Calculated properties

Within transition-state theory on optB88-vdW//r2SCAN+rVV10, the reaction [C4H10O3Si]H* + RuO4 → [C4H10O3Si]ORuO2(OH)* at a full inhibitor layer of butyltrihydroxysilane (bound by Si(nBu)(OH)3 → SiC4H11O3* + ½ H2; 5.4 per nm²) on bare Cu(111) surface (10 Pa gas pressure, 1.48 nm² cell) (remark: not checked against measurements; the reference layer relaxed to a lower form; with estimated vibrations) is found to have an Arrhenius activation energy referenced to the adsorbed state at 250 °C of 1.20 eV, a common logarithm of the forward reaction rate coefficient (per second, from the adsorbed state) at 250 °C of 0.0, a log10 of the reverse rate constant in s⁻¹ at 250 °C of -2.0 and a decadic logarithm of the reaction probability per incident molecule at 250 °C of -11.7.
The reaction [C4H3S]* + Mo(CO)6 → [C4H3S]Mo(CO)5* + CO at a full inhibitor layer of thiophene (bound by thiophene → C4H3S* + ½ H2; 3.9 per nm²) on bare TiN(100) (1.78 nm² cell, gas at 10 Pa) was studied in transition-state theory on optB88-vdW//r2SCAN+rVV10 (remark: not checked against measurements; its electronic state is in doubt; with estimated vibrations), where its Arrhenius activation energy referenced to the adsorbed state at 250 °C equals 1.12 eV and its common logarithm of the forward reaction rate coefficient (per second, from the adsorbed state) at 250 °C equals -0.2.